Computed values

Ag2Pd3Ba [No. 191]
functional: DFT-r2SCAN
optical absorption per unit volume of a small spherical particle in water between 400 and 700 nm: 18 μm²/μm³
optical absorption per unit volume of a small spherical particle in water between 700 and 1350 nm: 4.5 μm²/μm³

ordered MnCoNiIn0.5Al0.5 [No. 115]
functional: DFT-r2SCAN
ħω_p (intraband, unscreened): 5.27 eV
energy of the lowest plasmon mode: 15.10 eV
solar-weighted absorptance of an optically thick sample: 46 %
visible light transmittance of a 10 nm film: 26 %
hyperbolic window width: 0.00 eV
mean imaginary part of the interband dielectric function from 800 to 2500 nm: 9.2

LaSbTe [No. 62]
functional: r2SCAN+rVV10
avg. Bader vol. (La): 22.9 Å^3
avg. Bader vol. (Sb): 32.0 Å^3
avg. Bader vol. (Te): 39.4 Å^3

Ru2Ac3O10 [No. 12]
functional: DFT-r2SCAN
number of electrons in occupied 6d states per Ac atom: 1.0
Ac 6d-band center vs. E_F (occupied states): -3.19 eV
number of electrons in occupied 5f states per Ac atom: 0.4
Ac 5f-band center vs. E_F (occupied states): -2.64 eV
number of electrons in occupied 4d states per Ru atom: 5.5
Ru 4d-band center vs. E_F (occupied states): -4.66 eV